DFT results

formula & symmetry & case & method & remark & result \\
\hline
SeS2 & P63/mmc & - & HSE06+D3(BJ) & - & computed E$_{g}$ (direct) 1.135 eV \\
Al$_{2}$SeSCl$_{2}$ & Pm, no. 6 & -2.4% uniaxial strain along [010] & G0W0+BSE & - & median optical transition energy E$_{med}$ 8.602 eV \\
TiSeS$_{4}$ & P2/m, no. 10 & - & TASK & - & median optical transition energy E$_{med}$ 2.897 eV \\
Co$_{3}$Pt & I4/mmm, no. 139 & - & AM05 & doubtful: it includes the strain energy of another functional's geometry & formation energy -0.04 eV atom⁻¹ \\
IrCo2CuAl4 & R-3m & - & PET-OMat-S (machine-learned potential) & - & bulk modulus B 165 GPa \\
Pt & - & -3.6% uniaxial strain along [001], other dimensions held & PET-MAD-S 1.6 (machine-learned potential) & - & total energy per atom referenced to zero strain 15.66 meV atom⁻¹; uniaxial tensile stress (negative in compression) -9.449 GPa \\
Ge$_{3}$SnS$_{3}$Te & Amm2, no. 38 & - & SCAN & - & computed bandgap 0.00 eV \\
ZrWCrC & P$\bar{6}$m2, no. 187 & - & DFT-LDA & - & computed bandgap 0.00 eV \\
Sc$_{3}$Ag$_{3}$VTe$_{8}$ & R$\bar{3}$m, no. 166 & - & HSE & - & formation energy -0.84 eV atom⁻¹ \\
Ba$_{2}$BiBr & R$\bar{3}$m, no. 166 & - & GLLB-SC & - & computed E$_{g}$ (direct) 2.325 eV \\
W2VTe4Se2 & P3m1 & - & SevenNet-0 (machine-learned potential) & doubtful: it includes the strain energy of another functional's geometry & formation energy -0.32 eV atom⁻¹ \\
HfWCSi & R3m, no. 160 & - & GGA-PBEsol & - & cell volume per atom 14.0 A^3/atom \\
Co2CrGaO6 & R3 & - & DFT-LDA & - & magnetic moment per atom 0.30 μB per atom \\
C$_{9}$H$_{6}$FeO$_{8}$ & P$\bar{1}$, no. 2 & at 0.5 GPa & HSE06+D3(BJ) & - & lowest zone-center optical phonon frequency (negative if imaginary) 39.27 cm^-1 \\
Cs$_{2}$CaZn$_{2}$S$_{4}$ & C2/m, no. 12 & +2% uniaxial strain along [010] & r²SCAN & - & total energy per atom referenced to zero strain 1.932 meV atom⁻¹; uniaxial tensile stress (negative in compression) 1.142 GPa \\
CsRb$_{3}$Gd$_{4}$Se$_{8}$ & R$\bar{3}$m, no. 166 & - & GGA-PBEsol & - & cell volume per atom 30.7 A^3/atom \\
C$_{4}$H$_{10}$N$_{2}$O$_{4}$ & Pccn, no. 56 & - & HISS & - & computed E$_{g}$ (direct) 7.944 eV \\
CdZn$_{4}$O$_{5}$ & Immm, no. 71 & +4.5% uniaxial strain along [010] & HSE & - & computed E$_{g}$ (direct) 1.772 eV \\
FeAlSn & I4mm & +0.75% biaxial strain in the (001) plane & PBEsol+DMFT & - & computed bandgap 0.00 eV \\
NaSbO$_{3}$ & Cmcm, no. 63 & +2% uniaxial strain along [010], other dimensions held & LAK & - & electron band mass 0.42 m0 \\
Ag$_{7}$Ge & Fm$\bar{3}$m, no. 225 & - & r²SCAN & - & a-axis length 8.214 Å; theoretical density 9.919 g/cm³; mean distance to the closest neighbouring atom 2.904 Å; shortest Ge–neighbor distance in the first coordination shell 2.904 Å; d$_{max}$ from Ge to its first coordination shell 2.904 Å \\
CdSnMg$_{2}$O$_{4}$ & Pmm2, no. 25 & - & r²SCAN & - & cell volume per atom 17.1 A^3/atom \\
InGaSe$_{2}$ & P4/mmm, no. 123 & - & r²SCAN & - & cell volume per atom 23.0 A^3/atom \\
CsYCdCl$_{6}$ & P312, no. 149 & - & HSE & - & computed E$_{g}$ (direct) 5.578 eV \\
CaTlO$_{6}$I & P312, no. 149 & on the lattice of BaTlO6I & GGA-PBEsol & - & C$_{11}$ 63.47 GPa; C$_{12}$ 110.0 GPa; C$_{13}$ 0.94 GPa; C$_{33}$ 46.63 GPa; C$_{44}$ 1.92 GPa \\
Zr$_{2}$HgAl & P4/mmm, no. 123 & - & GGA-PBEsol & - & theoretical density 8.701 g/cm³; mean distance to the closest neighbouring atom 2.962 Å; a-axis length 3.028 Å; cell parameter along the c axis 8.536 Å; ⟨d$_{NN}$⟩ (Hg site, 12-fold coordination) 3.081 Å \\
Cu$_{2}$HgSiS$_{4}$ & I$\bar{4}$2m, no. 121 & at 4 GPa & OFR2 & - & m$_{h}$* (harmonic average over directions) 0.437 m0 \\
FeNi2Au & R-3m & - & PBEsol+SOC & - & magnetic moment per atom 0.99 μB per atom \\
Ge2H12B2N2 & P21/c & at 3 GPa & LC-ωPBE & - & computed bandgap 9.72 eV \\
ZrWMo$_{2}$S$_{8}$ & P$\bar{6}$m2, no. 187 & - & MS-B86bl & doubtful: it includes the strain energy of another functional's geometry & formation energy -0.80 eV atom⁻¹ \\
YGaO$_{3}$ & Pm$\bar{3}$m, no. 221 & - & MACE-MPA-0 (machine-learned potential) & - & bulk modulus B 189 GPa \\
Y$_{2}$Se$_{3}$ & P$\bar{3}$m1, no. 164 & - & GGA-PBEsol & - & cell volume per atom 25.8 A^3/atom \\